First-principles data

| Formula | Symmetry | Theory | Cell volume per atom [Å3/atom] |
|---|---|---|---|
| Zn2Nb2Te5 | P1 | r²SCAN+rVV10 | 26.6 |
| monoclinic LiNd2OsO6 | #14 | HSE06 | 12.1 |